Calculated properties

According to DFT (r2SCAN), Al2 La4 Mg1 (R-3m) has an occupation n_5d per La atom of 2.3, a DOS-weighted average of E − EF over occupied La 5d states of -1.27 eV, an occupation n_4f per La atom of 0.1, a DOS-weighted average of E − EF over occupied La 4f states of -0.84 eV, an occupation n_3p per Al atom of 2.2 and a DOS-weighted average of E − EF over occupied Al 3p states of -1.24 eV. At the r2SCAN+U level, Cu1 F2 (Pnma) shows an occupation n_3d per Cu atom of 9.1, a centre of gravity of the occupied Cu 3d states with respect to the top of the valence band of -3.01 eV, an occupation n_2p per F atom of 5.7 and a centre of gravity of the occupied F 2p states with respect to the top of the valence band of -3.26 eV. At the DFT (r2SCAN) level, Cs3 F1 O4 Se1 (I4/mcm) shows an occupation n_2p per F atom of 5.9 and a centre of gravity of the occupied F 2p states with respect to the top of the valence band of -0.65 eV. According to DFT (r2SCAN), AcAl(PO4)2 (C2/m) has an occupation n_3p per Al atom of 0.7, a centre of gravity of the occupied Al 3p states with respect to the top of the valence band of -5.51 eV, an occupation n_6d per Ac atom of 0.9, a centre of gravity of the occupied Ac 6d states with respect to the top of the valence band of -3.28 eV, an occupation n_5f per Ac atom of 0.4 and a centre of gravity of the occupied Ac 5f states with respect to the top of the valence band of -2.74 eV.